Calculated properties

monoclinic SrCa<sub>3</sub>Zn [#8] by AM05 -> average DOS within approximately ±0.2 eV of the Fermi level 1.107 states/eV per atom
(110) tetragonal FeCo<sub>2</sub>Pt<sub>5</sub>Ni<sub>2</sub> surface [#123], 5.7-Å-thick slab by PBEsol -> average DOS within approximately ±0.2 eV of the Fermi level 1.441 states/eV per atom, spin polarisation in the vicinity of the Fermi level -47.17 %, largest single-site spin moment (m<sub>max</sub>) 3.212 μ_B
Co2Hf3Si4 [C2/m] by PBEsol -> average DOS within approximately ±0.2 eV of the Fermi level 0.578 states/eV per atom, G<sub>H</sub> 100.2 GPa, VRH Young's modulus 253.4 GPa, Poisson's ratio ν<sub>H</sub> in the Hill approximation 0.264, polycrystalline longitudinal sound velocity 5.692 km/s, shear sound speed (polycrystalline) 3.225 km/s
(110) orthorhombic LaZn<sub>4</sub> surface [#63], 10.6-Å-thick slab by HSE06 -> average DOS within approximately ±0.2 eV of the Fermi level 0.511 states/eV per atom